Simulation summary

| Crystal | Symmetry | Case | Theory | Substitutional energy [eV] |
|---|---|---|---|---|
| TaNb2CN2 | P-6m2 | Zr_Nb center (next to 3 C and 3 N), 1 in every 16 substituted | PET-MAD-S 1.6 (machine-learned potential) | -0.72 |